Simulation summary

Li3Mn3CrO8 (space group C2/m); HSE06; magnitude of the largest Mn magnetic moment within atomic spheres 3.33 μB; magnitude of the largest Cr magnetic moment within atomic spheres 2.40 μB; magnitude of the largest O magnetic moment within atomic spheres 0.13 μB